| compound | space group | case | functional | remark | result |
|---|---|---|---|---|---|
| Nb2V2B3 | C2/m | on the lattice of Nb2V2C3 | r²SCAN | - | mean distance to the nearest neighbour 2.071 Å; mean distance from the B site to its 6 nearest neighbours 2.153 Å |
| GaLuO<sub>3</sub> | No. 160 | in the GaInO<sub>3</sub> lattice | r²SCAN | - | mean distance to the nearest neighbour 2.041 Å; mean distance from the Lu site to its 4 nearest neighbours 2.019 Å |
| weberite-type Gd<sub>3</sub>NbO<sub>7</sub> | No. 20 | sheared by +1.5% between the [010] and [100] axes | GGA-PBEsol | - | mean distance to the nearest neighbour 2.100 Å; shortest distance from Nb to its first shell of neighbours 1.907 Å; longest distance from Nb to its first shell of neighbours 2.051 Å |
| Mn<sub>3</sub>P | No. 82 | uniaxially strained by +1.6% along [001], zero transverse strain | GGA-PBEsol | doubtful | mean distance to the nearest neighbour 2.248 Å; shortest distance from Mn to its first shell of neighbours 2.221 Å; longest distance from Mn to its first shell of neighbours 2.811 Å |